First-principles data

NpFe (Fd-3m, cubic) by r2SCAN => real part of the dielectric constant at a wavelength of 633 nm 6.4, Im(ε) at 633 nm 55
CaAu4In (Cmmm) by r2SCAN => NN Au–Au separation 2.93 Å, nearest-neighbour Au–In distance 2.93 Å, nearest-neighbour Ca–Au distance 2.98 Å